First-principles data

According to PBE, Rb2NiCl6 (rubidium nickel chloride) (Fm-3m) has a magnetic moment of 0.00 μB per atom.
According to r²SCAN, K2Ni2VS4 (P42/mcm) (remark: the magnetic order is undecided) has a magnetic moment of 0.11 μB per atom.
At the r²SCAN level, IrBS3 (R-3) shows a magnetic moment of 0.00 μB per atom.
At the r²SCAN level, CaNp2B6 (calcium neptunium boride) (Cmmm) shows a magnetic moment of 0.77 μB per atom.
At the r²SCAN level, Mn7MoO12 (R3m) shows a magnetic moment of 0.00 μB per atom.
According to r²SCAN+rVV10, SrHPO4 (P1) has a magnetic moment of 0.00 μB per atom.
According to vdW-DF-cx, CsRbO (cesium rubidium oxide) (C2/m) has a magnetic moment of 0.00 μB per atom.
According to r²SCAN+U, Tl3MnO4 (thallium manganese oxide) (P6_3) has a magnetic moment of 0.25 μB per atom.